{"formula": "La15InSi24O72", "sg": "#1", "xc": "r2SCAN", "density [g/cm^3]": 4.16, "energy relative to competing phases [meV atom⁻¹]": 46, "E_coh [eV per atom]": 6.67}
{"formula": "CaScBi", "sg": "I4/mmm", "case": "no spin", "xc": "r2SCAN+rVV10", "density [g/cm^3]": 5.71, "E_coh [eV per atom]": 3.79, "Fermi-level density of states [per eV per atom]": 1.131}
{"formula": "MgScAlO4", "sg": "#11", "xc": "r2SCAN+rVV10", "density [g/cm^3]": 3.54, "energy relative to competing phases [meV atom⁻¹]": 36, "E_coh [eV per atom]": 6.47}
{"formula": "Y2ZrO5", "sg": "#36", "xc": "r2SCAN", "density [g/cm^3]": 4.63, "energy relative to competing phases [meV atom⁻¹]": 49, "E_coh [eV per atom]": 7.30}
{"formula": "Ba16ZnSc7Mo8O48", "sg": "#107", "xc": "r2SCAN+U", "density [g/cm^3]": 6.22}
{"formula": "ScIn2S4", "sg": "#12", "xc": "r2SCAN+rVV10", "density [g/cm^3]": 4.21, "energy relative to competing phases [meV atom⁻¹]": 62, "E_coh [eV per atom]": 4.31}
{"formula": "Pr3Si2O7Cl3", "sg": "#4", "xc": "r2SCAN+rVV10", "density [g/cm^3]": 4.87, "energy relative to competing phases [meV atom⁻¹]": -3}
{"formula": "CuSbP2Te6", "sg": "#148", "xc": "r2SCAN+rVV10", "density [g/cm^3]": 5.58, "energy relative to competing phases [meV atom⁻¹]": 138, "E_coh [eV per atom]": 2.85}
{"formula": "Bi2Te3", "sg": "C2/m", "xc": "r2SCAN+rVV10", "density [g/cm^3]": 7.64, "energy relative to competing phases [meV atom⁻¹]": 68, "E_coh [eV per atom]": 2.70, "experiment": "Bi2Te3 (R-3m): cohesive energy 2.34 eV per atom (heats of formation); Bi2Te3 (tellurobismuthite, Bi2Te2S type, R-3m): density 7.862 g/cm³ (298 K, X-ray diffraction)"}
{"formula": "LaPd6Te2", "sg": "#107", "xc": "r2SCAN", "density [g/cm^3]": 9.35, "energy relative to competing phases [meV atom⁻¹]": 95, "E_coh [eV per atom]": 4.21, "Fermi-level density of states [per eV per atom]": 0.40}
{"formula": "SrHf(AsO4)2", "sg": "#12", "xc": "r2SCAN", "density [g/cm^3]": 5.07, "energy relative to competing phases [meV atom⁻¹]": 7, "E_coh [eV per atom]": 5.45}
{"formula": "NaPr2MnTi2O9", "sg": "#1", "xc": "r2SCAN+U", "density [g/cm^3]": 5.66, "energy relative to competing phases [meV atom⁻¹]": 22}